| Crystal | Space group | System | Theory | Remark | Result |
|---|---|---|---|---|---|
| zinc blende gallium phosphide | - | zinc on the gallium site next to silicon on the gallium site (ZnGa–SiGa), global-minimum configuration found for each charge state | HSE06 hybrid DFT | not checked against measurements | minimum principal component of the elastic dipole tensor for q = 0 (positive = expansive) -2.7 eV; intermediate eigenvalue of the elastic dipole tensor in charge state 0 (positive for lattice expansion) -2.5 eV; largest eigenvalue of the defect force-dipole tensor at charge 0 (positive when the defect expands the lattice) -2.3 eV |
| fluorinated monoclinic ZrO$_2$($\bar{1}$11) surface at a F coverage of 18.0 nm⁻² | - | ligand transfer F* + Ga(CH3)3 → CH3* + GaF(CH3)2, which hands CH3 to a top Zr atom (originally bonded to 5 F and 3 O), A = 1.33 nm² per surface cell | ωB97M-V//r2SCAN+rVV10 | not checked against measurements; the starting site has a lower form; the surface is metastable, as it has a lower form | E(most strongly bound state found) − E(separated reactants) -1.10 eV; reaction energy from the most strongly bound state found to the separated products 2.06 eV |
| gaseous TiCl3(dmp) | - | name: trichloro(3-dimethylaminopropyl)titanium | ωB97M-V without VV10//ωB97X-D3(BJ) | - | μ$_{tot}$ 6.32 D |
| corundum (alumina) | - | carbon on the oxygen site (CO), total spin moment of 1 μB in the +5 charge state and 0 μB in the +4 charge state, with a metastable structure in the +4 charge state | HSE06 hybrid DFT | it has rearranged away from the named sites; one charge is never the lowest (negative U); the same atoms are lower as another defect; an unsure charge correction | configuration-coordinate difference ΔQ between the q = +5 and q = +4 equilibrium geometries 2.34 amu^½ Å; maximum displacement of any atom between the q = +5 and q = +4 geometries 0.26 Å |
| bilayer of BiTeCl (Cl-Bi-Te from the bottom) on BiTeCl (Te-Bi-Cl from the bottom) in AbC BcA stacking | - | sites labeled bottom to top, uppercase for anions and lowercase for cations | rev-vdW-DF2 | not checked against measurements | rigid-layer shear mode frequency 15.1 1/cm; interlayer breathing mode of rigid layers 23.3 1/cm |
| zinc blende aluminum arsenide | F$\bar{4}$3m | vacancy on the arsenic sublattice next to beryllium on the aluminum site (VAs–BeAl), global-minimum configuration found for each charge state | HSE06 hybrid DFT | not checked against measurements | minimum principal component of the elastic dipole tensor for q = 0 (positive = expansive) -13.9 eV; intermediate eigenvalue of the elastic dipole tensor in charge state 0 (positive for lattice expansion) -13.9 eV; largest eigenvalue of the defect force-dipole tensor at charge 0 (positive when the defect expands the lattice) -3.7 eV |
| a-In–Ga–Zn–O with cation ratio In:Ga:Zn = 4:1:1 | - | Zn atom (neighbours O at 1.97, 2.09, 2.12 and 2.21 Å; H at 1.64 Å; nearest metal In at 2.79 Å; 1.64 Å from the defect) at interstitial H (charge -1; as H on metal; nearest metals Zn at 1.6 Å, In at 1.9 Å, Ga at 2.8 Å, In at 2.9 Å and Ga at 3.0 Å) | LAK ΔSCF on r2SCAN geometries | not checked against measurements; a learned potential made the glass; usually not the lowest form at this charge; includes a lasting rearrangement of the glass; without the cell's charged background, about 0.2 eV higher per unit of positive charge | Zn 2p core-level binding energy shift relative to the Zn average in the defect-free film 0.24 eV |
| V_Ga near the interface of SiO$_2$ on the polar faces of GaN | - | GaN side of interface 1, the Ga-face (0001) of GaN facing SiO$_2$, 0.6 Å in, 3 N and 1 O neighbours | r2SCAN meta-GGA | one site in one model; includes a wider rearrangement of the stack; the carrier is trapped on other atoms nearby; not converged with the cell's size; the same calculation in HSE06 missed its lab check | Hubbard U of the defect level, U_eff, with q = +2 as the middle charge state -0.58 eV |
| rs-SrO (16-f.u. supercell, 1 Sr replaced with Ba) | - | stress-free, space group Im-3m, pseudocubic axes a ≤ b ≤ c, single domain at 0 K and fixed strain | GGA-PBEsol | the same calculation in r2SCAN+rVV10 missed its lab check | average static permittivity ⟨ε$_s$⟩ 21.7; total (electronic + ionic) dielectric constant along a 21.7; static dielectric tensor component ε$_{bb}$ 21.7; static permittivity parallel to the c axis 21.7 |
| magnesium oxide (MgO) | Fm$\bar{3}$m | copper on the magnesium site (CuMg), charge 0, spin 1/2, about D4h symmetry, nucleus: Cu with 6 O at 2.03 to 2.16 Å, part of the defect and with the most spin | HSE06 hybrid DFT | transition-metal guests' couplings missed their lab check; much of the isotropic part may be the PAW potential's error; the orbital term is left out, and may be large | isotropic ⁶³Cu HFCC -238 MHz |
| m-hafnium oxide | - | yttrium on the hafnium site next to titanium on the hafnium site (YHf–TiHf), charge 0, spin 1/2, about C1 symmetry, nucleus: O with 3 Hf at 2.16 to 2.19 Å and 1 O at 2.26 Å, with the most spin | HSE06 hybrid DFT | a lower, rearranged state exists | principal component of A(¹⁷O) with the smallest absolute value 47.4 MHz; ¹⁷O HFC principal value A$_{ii}$ (second largest in magnitude) 48.2 MHz; ¹⁷O A-tensor eigenvalue of largest magnitude -267 MHz; core-polarisation term of the isotropic ¹⁷O HFCC 90.1 MHz |
| a-In–Ga–Zn–O with cation ratio In:Ga:Zn = 3:1:1 | - | In atom (neighbours O at 1.99, 2.06, 2.18, 2.29 and 2.61 Å; nearest metal In at 3.16 Å; 2.46 Å from the defect) at an O vacancy (charge +2; the missing O was bonded to 3 In; nearest metals In at 2.2 Å, In at 2.5 Å, In at 3.1 Å, Ga at 3.5 Å and In at 3.5 Å) | LAK on r2SCAN geometries | such values missed their lab check, which had only other elements; a learned potential made the glass; the sign means little, as η is near 1 | indium-115 quadrupolar coupling C_Q -474 MHz; electric-field-gradient (EFG) asymmetry η 0.95 |
| reaction CH3* → CH2* + H* on Si-terminated NiSi2(111) precovered with 5.2 CH3 per nm² | - | lateral cell area: 1.15 nm² | harmonic transition-state theory on RPBE//rev-vdW-DF2 | - | log10 of the forward rate coefficient in s⁻¹ at 200 °C -5.0; log10 of the forward rate coefficient in s⁻¹ at 300 °C -1.9; log10 of the forward rate coefficient in s⁻¹ at 400 °C 0.2; log10 of the backward rate constant in site⁻¹ s⁻¹ at 300 °C and unit coverages 6.1 |
| SiMe3(NMe2) adsorbed on diamond(111), with one H on each top C atom | - | adsorbed without dissociation, 1.14/nm² | r2SCAN+rVV10 | - | smallest interatomic distance between non-bonded adsorbate H and surface H atoms 2.22 Å |
| cubic SiC (3C, F-43m) with 3.12% of the carbon atoms replaced by sulfur (1.5×10²¹ cm⁻³) | - | neutral dopants in a periodic supercell, undoped r2SCAN lattice parameters, without SOC | r2SCAN meta-GGA | not checked against measurements | energy shift of the top of the valence band on doping, with the cores of the host atoms lined up -0.112 eV; remaining spectral weight at the top of the valence band 99 %; fraction of the valence band edge state on sulfur 1.7 %; dopant-induced CB edge shift (host-core reference) -0.181 eV; unfolded spectral weight of the conduction band minimum 99 %; fraction of the conduction band edge state on sulfur 3.1 % |
| adsorbate-free Si(001)-(2x1) | - | band of the Ge-C stretch of CH3 bonded to Ge (mixed with the twist of GeH2 bonded to C and Si; 2 modes per cell) at the reacting site after the step GeH3CH3(g) → GeH2CH3* + H* (at the two atoms of one dimer (bare Si and bare Si)), A$_{cell}$ = 2.4 nm² | GGA-PBEsol | not checked against measurements; the product may have lower forms | infrared intensity I$_⊥$ (per cell, field perpendicular to the surface plane) 12 km/mol |
| rutile germanium dioxide | P4$_2$/mnm | gallium on the germanium site next to aluminum on the germanium site (GaGe–AlGe), charge q = 0, electron spin 1, symmetry ≈ Cs | DD-PBE0 on HSE06 geometries | - | total spin population on the Al atoms -0.01 electrons; total spin population on the Ga atoms -0.01 electrons; total spin population on the Ge atoms -0.03 electrons; total spin population on the O atoms 2.05 electrons |
| purple plague (AuAl$_2$) | Fm$\bar{3}$m | free-standing (110) slab, 0.42 nm thick,, number of atomic layers N = 2 | RPBE on rescaled r2SCAN geometries | not checked against measurements | energy per atom relative to the bulk crystal at 0 K 0.521 eV atom⁻¹; excess energy per unit nominal surface area at 0 K 0.95 J/m² |
| non-crystalline In-Zn oxide of metal composition In:Zn = 2:1 | - | In atom (neighbours O at 2.03, 2.10 and 2.14 Å; H at 1.74 Å; nearest metal Zn at 3.25 Å; 1.74 Å from the defect) at an O vacancy holding one H (charge -1; as H on metal; the missing O was bonded to 3 In; nearest metals In at 1.8 Å, In at 2.1 Å, In at 2.7 Å, In at 3.5 Å and In at 3.6 Å) | HSE06 ΔSCF on r2SCAN geometries | not checked against measurements; a learned potential made the glass; it may ionize in a larger cell; metals trap two of the electrons, and in HSE06 such forms are almost never as stable as charge +1; without the cell's charged background, about 0.2 eV higher per unit of positive charge | In 3d core-level binding energy shift relative to the In average in the defect-free film -0.13 eV |
| SiBr$_2$I* → SiBrI* + Br* elementary reaction on Si-terminated ZrSi$_2$ ((021) facet, axes c < a < b) | - | - | harmonic transition-state theory on r2SCAN+rVV10//rev-vdW-DF2 | the same calculation in rev-vdW-DF2 missed its lab check on barriers; the saddle is mainly another motion than the bond's breaking | log10 of the forward rate coefficient in s⁻¹ at 200 °C 8.3; log10 of the forward rate coefficient in s⁻¹ at 300 °C 8.9; log10 of the forward rate coefficient in s⁻¹ at 400 °C 9.4; log10 of the backward rate constant in site⁻¹ s⁻¹ at 300 °C and unit coverages 1.0 |
| the gas-phase protolysis ZrF4 + CH3CH(CH3)OH → Zr(CH3CH(CH3)O)F3 + HF | - | - | CCSD(T)//ωB97X-D3(BJ) | the same calculation in ωB97M-V missed its lab check on activation energies; the saddle lies below the separated products; its basis overbinds saddles with such heavy atoms, so the barrier is probably too low | Δ‡H at 298 K (singlet PES, referenced to separated reactants) -16.5 kJ/mol |
| tungsten (110) (clean starting surface, added hydrogen coverage 4.7 nm⁻²) | - | recoil ejection of WH from the surface, single trajectory, E$_{recoil}$ = 11.4 eV, whole-group kick of WH (shared ligands counted) outward along the normal, 10 W-W + 1 W-H + 2 H-W anchoring bonds, W depth 1.11 Å below the highest atom, 0.85 nm² cell at 0 K, departing fragment = kicked atoms + attached ligands − anything broken off | r2SCAN molecular dynamics | - | restoring force on the departing fragment at 164.76 fs 0.77 eV/Å; restoring force on the departing fragment at 217.18 fs 0.37 eV/Å; restoring force on the departing fragment at 277.25 fs 0.25 eV/Å |
| the reaction Al(N(CH3)2)2Cl* → Al(N(CH3)2)Cl* + N(CH3)2* on Al-terminated D023-ZrAl3(110) | - | - | optB88-vdW//rev-vdW-DF2 | the same calculation in rev-vdW-DF2 missed its lab check | E$_a$ from the adsorbed reactant 0.70 eV; E$_{TS}$ − E(gas-phase reactant) -2.32 eV |
| polar orthorhombic (Pca21) HfO$_2$ with La on 6.25% of the cation sites and compensating vacancies on 1.56% of the O sites, with the dopants filling adjacent cation planes in turn, normal to the polar phase's b axis | - | zero stress, Hf$_{30}$La$_2$O$_{63}$ supercell, single domain, axis 1 ∥ long axis, axis 3 ∥ P (fluorite reference) | r2SCAN meta-GGA | not checked against measurements | e$_{33}$ -1.54 C m⁻²; e$_{31}$ -2.21 C m⁻²; e$_{32}$ -1.53 C m⁻²; e$_{15}$ -0.47 C m⁻²; e$_{24}$ 0.53 C m⁻² |
| non-crystalline Ga-Zn oxide of metal composition Ga:Zn = 1:2 | - | Zn atom (bonded to 3 O and 1 H; to 4 O without the defect; 1.76 Å from the defect) at interstitial H (charge -1; as H on metal; nearest metals Zn at 1.7 Å, Zn at 1.8 Å, Zn at 2.7 Å, Zn at 3.0 Å and Zn at 3.3 Å) | HSE06 on r2SCAN geometries | such values missed their lab check; a learned potential made the glass; usually not the lowest form at this charge; includes a lasting rearrangement of the glass | ⁶⁷Zn quadrupole coupling C_Q (eQV_zz/h) 13.7 MHz |
| rhombohedral lanthanum aluminate | - | nitrogen on the oxygen site (NO), total spin moment of 0 μB in the +3 charge state and 1 μB in the +2 charge state, with a metastable structure in the +3 charge state | DD-r2SCAN | a lower electronic state was found; one charge is never the lowest (negative U); one vibration describes it poorly; from an extrapolated curve; such values missed their lab check | S$_{HR}$ in charge state +2, from the geometry of charge state +3 140 |
| wurtzite zinc oxide | - | sulfur on the oxygen site next to sulfur on the oxygen site (SO–SO), global-minimum configuration found for each charge state | HSE06 hybrid DFT | not checked against measurements | defect relaxation volume in charge state +2 at E$_F$ = E$_{VBM}$ 29.5 Å3; relaxation volume for q = +2, E$_F$ at the CBM 34.7 Å3; ∂E^f/∂ε$_{biax}$, (001) plane, tensile ε > 0, q = +2, E$_F$ = VBM -221 meV/%; minimum ∂E$_{form}$/∂ε over orientations, uniaxial tension along [100] with lateral relaxation, charge state +2, Fermi level at E$_v$ -101 meV/%; maximum strain derivative of the defect formation energy over orientations, uniaxial tension along [100], charge state +2, Fermi level at the VBM 16 meV/% |
| aqueous-phase silicon–nitrogen bond hydrolysis assisted by NH$_3$ in silicon nitride modeled as the Si(NH$_2$)$_2$F-N(SiH$_3$)$_2$ cluster | - | microsolvated by 3 extra waters, 1 mol/L etchant, associative route | ωB97M-V/C-PCM//B3LYP-D4 | this method missed its lab check | ΔG of the reactant complex vs. separated reactants (25 °C) 38.5 kJ/mol; G(TS1) − G(separated reactants) for Si–O formation at 25 °C 51.2 kJ/mol; ΔG of the first intermediate (adduct) vs. separated reactants at 25 °C 42.2 kJ/mol; second-intermediate free energy referenced to the free reactants (adduct, 25 °C) 29.0 kJ/mol; relative free energy ΔG of the adduct INT3 at 25 °C with the separated reactants as reference 4.0 kJ/mol; ΔG of adduct intermediate IM4 with respect to the separate reactants at 25 °C 48.3 kJ/mol |
| α-quartz silica | - | vacancy on the silicon sublattice next to sulfur on the oxygen site (VSi–SO), global-minimum configuration found for each charge state | HSE06 hybrid DFT | depends on the cell's size; not checked against measurements | lowest principal elastic dipole moment at charge -2 and E$_F$ = E$_v$ (positive sign: defect expands the lattice) -13.0 eV; middle eigenvalue of the elastic dipole tensor, charge state -2, E$_F$ at the valence band maximum (positive for lattice expansion) 1.4 eV; highest elastic dipole principal value for the defect with charge -2, Fermi level at the top of the valence band (expansion positive) 7.0 eV |
| a-In–Ga–Zn–O with cation ratio In:Ga:Zn = 3:2:1 | - | Zn atom (neighbours O at 1.93, 1.98, 1.99 and 2.02 Å; nearest metal In at 2.93 Å), defect-free quenched configuration #7 | HSE06 ΔSCF on r2SCAN geometries | not checked against measurements; a learned potential made the glass | Zn 2p core-level binding energy shift relative to the Zn average in the defect-free film 0.22 eV |
| MoSi2 | I4/mmm | In migration by the vacancy mechanism, on Si's site, paired with a vacancy of Si | PBEsol on r2SCAN geometries | the same calculation in r2SCAN missed its lab check; may not be converged with the cell's size | extrinsic diffusion activation energy (fixed vacancy concentration) 0.59 eV |
| a-In–Ga–Zn–O with cation ratio In:Ga:Zn = 2:3:1 | - | H atom (of a hydroxyl; nearest O at 0.975 and 1.94 Å; its O has Ga at 1.88 Å (which has 4 O), In at 2.15 Å (6 O)) at interstitial H (charge +1; as a hydroxyl; nearest metals Ga at 2.4 Å, Ga at 2.6 Å, In at 2.7 Å, Ga at 2.8 Å and Ga at 3.0 Å) | LAK on r2SCAN geometries | such values missed their lab check, which had only other elements; a learned potential made the glass | ²H quadrupole coupling C_Q (eQV_zz/h) 0.258 MHz; electric-field-gradient (EFG) asymmetry η 0.08 |